DFT results

Mg2Ag3In (Cmmm), (010) surface, 13.9 Å film; DFT-LDA; density of electronic states g(E) within roughly 0.2 eV on either side of the Fermi level: 0.327 states/eV per atom
tetragonal SrAu2Zn2 intermetallic (I4/mmm), (100) surface plane, 8.4 Å thick film; PBEsol+D3(BJ) (remark: doubtful); density of electronic states g(E) within roughly 0.2 eV on either side of the Fermi level: 0.421 states/eV per atom